Task: estimate the HSE06 with spin–orbit coupling result for ZnK4As2 (R-3m).
Answer: thermopower S (undoped, a direction, 900 K) -670 μV/K and intrinsic Seebeck coefficient along the c axis at 900 K -770 μV/K

Q: What does HSE06 with spin–orbit coupling give for Cu2BaGeSeS3 (P1)?
A: The thermopower S (undoped, T = 900 K) is -187 μV/K.

Task: estimate the r2SCAN+rVV10 result for ZnCdSe2 (P3m1).
Answer: spontaneous electric polarisation (P_s) 55.9 μC/cm2, upper limit of the energy barrier to polarisation reversal 174 meV per atom, polar double-well depth (upper bound) 174 meV per atom, upper limit on the intrinsic ferroelectric switching field E_sw 39.1 MV/cm and excess energy of the non-polar reference phase over the polar crystal 174 meV per atom

Q: What does DFT-r2SCAN give for BaSn(BO3)2 (R-3) (at 600 K)?
A: The grain-interior phonon thermal conductivity parallel to a at 100 nm grain size is 2.2 W/(m K), the b-axis lattice thermal conductivity of a single 100 nm grain is 2.2 W/(m K) and the c-axis κ_ph within one 100 nm crystallite is 1.0 W/(m K).

Task: estimate the HSE06 with spin–orbit coupling result for holes in the valence band of MoTe2 (P-6m2).
Answer: Seebeck coefficient at 900 K and a carrier concentration of 1e+18 cm⁻³ 624 μV/K, Seebeck coefficient at 900 K and a carrier concentration of 1e+19 cm⁻³ 457 μV/K, Seebeck coefficient at 900 K and a carrier concentration of 1e+20 cm⁻³ 266 μV/K and Seebeck coefficient at 900 K and a carrier concentration of 1e+21 cm⁻³ 124 μV/K

Q: What does r2SCAN+rVV10 give for FeGeAsO (P4/nmm) (remark: has imaginary modes; without LO-TO splitting)?
A: The ω_max(Γ) is 468 cm-1.

Q: What does HSE06 with spin–orbit coupling give for conduction-band electrons in BeCu2SiTe4 (I-42m)?
A: The Seebeck coefficient at 300 K and a carrier concentration of 1e+18 cm⁻³ is -388 μV/K, the Seebeck coefficient at 300 K and a carrier concentration of 1e+19 cm⁻³ is -200 μV/K, the Seebeck coefficient at 300 K and a carrier concentration of 1e+20 cm⁻³ is -67 μV/K and the Seebeck coefficient at 300 K and a carrier concentration of 1e+21 cm⁻³ is -42 μV/K.

Q: What does r2SCAN+rVV10 give for Al2MgTe3Se (P1)?
A: The max. phonon frequency is 371 cm-1, the highest Γ-point LO phonon wavenumber is 363 cm-1, the average phonon wavenumber is 178 cm-1, the Debye temperature from the mean phonon frequency is 342 K, the widest phononic band gap is 73 cm-1 and the zero-point energy correction is 33.1 meV per atom.

Q: What does r2SCAN with spin–orbit coupling give for Ba3SrGe2 (Ibam) (remark: The undoped crystal's own electrons and holes change the coefficient by 10 μV/K or more up to 10¹⁹ per cm³ at 300 K, up to 10¹⁹ at 600 K and up to 10²⁰ at 900 K, and the second set's often at heavier doping and lower temperature too. Those values, of which some even have their sign reversed, hang on the gap, and on giving electrons and holes the same relaxation time. r2SCAN usually makes a gap too narrow. HSE06 gives these bands a gap of 0.24 eV)?
A: The thermopower S (undoped, a direction, 300 K) is -126 μV/K, the thermopower S (undoped, a direction, 600 K) is -54 μV/K, the thermopower S (undoped, a direction, 900 K) is -14 μV/K, the undoped thermopower at 300 K with ∇T along b is 62 μV/K, the undoped thermopower at 600 K with ∇T along b is 89 μV/K and the undoped thermopower at 900 K with ∇T along b is 50 μV/K.

Q: What does DFT-r2SCAN give for WLu6O12 (R-3)?
A: The lutetium phonon band centre is 136 cm-1, the tungsten phonon band centre is 187 cm-1 and the oxygen phonon band centre is 438 cm-1.

Task: estimate the DFT-r2SCAN result for Sr2(CN2)F2 (P-3m1).
Answer: enthalpy of formation -2.37 eV per atom

Q: What does DFT-r2SCAN give for double perovskite OsLa2LiO6?
A: The root mean square displacement (RMSD) of Os along the crystallographic a axis at 298 K is 0.060 Å, the rms displacement of Os along the b axis at 298 K is 0.064 Å, the rms vibrational amplitude of osmium in the c direction at 298 K is 0.059 Å, the root mean square displacement (RMSD) of O along the crystallographic a axis at 298 K is 0.087 Å, the rms displacement of O along the b axis at 298 K is 0.091 Å and the rms vibrational amplitude of oxygen in the c direction at 298 K is 0.087 Å.

Task: estimate the r2SCAN with spin–orbit coupling result for Mg3BN3 (P4/mmm) (remark: The undoped crystal's own electrons and holes change the coefficient by 10 μV/K or more up to 10¹⁸ per cm³ at 600 K and up to 10¹⁹ at 900 K, and the second set's often at heavier doping and lower temperature too. Those values, of which some even have their sign reversed, hang on the gap, and on giving electrons and holes the same relaxation time. r2SCAN usually makes a gap too narrow. HSE06 gives these bands a gap of 1.26 eV).
Answer: thermopower S (undoped, T = 600 K) -190 μV/K and thermopower S (undoped, T = 900 K) -102 μV/K

Q: What does r2SCAN with spin–orbit coupling give for Ga2Cu2Te3S (C2) (remark: The undoped crystal's own electrons and holes change the coefficient by 10 μV/K or more up to 10¹⁸ per cm³ at 900 K, and the second set's often at heavier doping and lower temperature too. Those values hang on the gap, and on giving electrons and holes the same relaxation time. r2SCAN usually makes a gap too narrow. HSE06 gives these bands a gap of 1.36 eV)?
A: The electrical conductivity per relaxation time σ/τ of the undoped material in its most conductive direction at 600 K is 0.0025 ×10¹⁸ per Ω m s, the electrical conductivity per relaxation time σ/τ of the undoped material in its most conductive direction at 900 K is 0.060 ×10¹⁸ per Ω m s, the undoped conductivity-to-relaxation-time ratio in the second most conductive principal direction at 600 K is 0.0022 ×10¹⁸ per Ω m s, the undoped conductivity-to-relaxation-time ratio in the second most conductive principal direction at 900 K is 0.052 ×10¹⁸ per Ω m s, the σ/τ (no doping, third principal direction, T = 600 K) is 0.0021 ×10¹⁸ per Ω m s and the σ/τ (no doping, third principal direction, T = 900 K) is 0.047 ×10¹⁸ per Ω m s.

Q: What does r2SCAN+rVV10 give for RbCuCl3 (C2/c) (at 300 K)?
A: The lattice thermal conductivity is 0.58 W/(m K), the lattice thermal conductivity κ_pure of isotopically pure material is 0.59 W/(m K), the lattice contribution to the thermal conductivity with 100 nm grains is 0.54 W/(m K), the thermal diffusivity of the lattice is 0.37 mm²/s, the C_V/V is 1.60 MJ/(m³ K) and the specific-heat-weighted anharmonic phonon linewidth in percent of frequency is 7.7.

Q: What does DFT-r2SCAN give for HoKS2 (R-3m)?
A: The Fröhlich coupling constant α_h is 2.3 and the dimensionless Fröhlich coupling strength for conduction electrons is 2.0.

Task: estimate the r2SCAN+U and HSE06 result for Mn2CaSr3O8 (P4mm).
Answer: electronic part of the relative permittivity (ε_el) 4.97, lattice contribution to the static dielectric constant 17.8, refraction index 2.23, double refraction 0.064, reflectivity below the band gap 0.145 and α_el 23.8 Å³ per formula unit

Task: estimate the r2SCAN+rVV10 and r2SCAN result for MoTeSe (R3m) (remark: signs depend on the cell's orientation).
Answer: piezoelectric tensor component e15 -0.01 C m⁻², piezoelectric tensor component e22 -0.60 C m⁻², piezoelectric tensor component e31 -0.04 C m⁻² and piezoelectric tensor component e33 -0.23 C m⁻²

Q: What does r2SCAN+U give for GaMnLa2O6 (P2_1/c) (at a temperature of 600 K)?
A: The frequency ω at which the normalized cumulative κ_L reaches 50% is 55 cm-1 and the frequency ω at which the normalized cumulative κ_L reaches 90% is 342 cm-1.

Task: estimate the DFT-r2SCAN result for Al6PdRu5 (Immm).
Answer: temperature coefficient of resistivity at 300 K 0.38 % per K, electrical resistivity at 77 K 1.5 μΩ-cm, electrical resistivity ρ at 300 K of a 8 nm wire oriented along the most favourable of the three axes 19 μΩ-cm, 300 K current-weighted mean free path of conduction electrons 10 nm, Drude momentum relaxation time at 300 K 15 fs and electronic contribution to the thermal conductivity at 300 K (Wiedemann–Franz law) 59 W/(m K)

Task: estimate the DFT-r2SCAN result for MoMnN2 (Pbcm).
Answer: one-dimensional r.m.s. amplitude of vibration of manganese atoms at 298 K 0.077 Å, one-dimensional r.m.s. amplitude of vibration of molybdenum atoms at 298 K 0.044 Å and one-dimensional r.m.s. amplitude of vibration of nitrogen atoms at 298 K 0.061 Å

Q: What does DFT-r2SCAN give for YPO4 (P21/c) (at 600 K)?
A: The grain-interior phonon thermal conductivity parallel to a at 100 nm grain size is 2.1 W/(m K), the b-axis lattice thermal conductivity of a single 100 nm grain is 2.0 W/(m K) and the c-axis κ_ph within one 100 nm crystallite is 2.0 W/(m K).

Task: estimate the r2SCAN with spin–orbit coupling result for Al4CdP4Se (R3m).
Answer: undoped Seebeck coefficient at 900 K in the density-of-states scattering model -658 μV/K

Q: What does DFT-r2SCAN give for ScYS3 (Pnma)?
A: The constant-volume specific heat (Cv, 298 K) is 0.493 kJ/(kg K).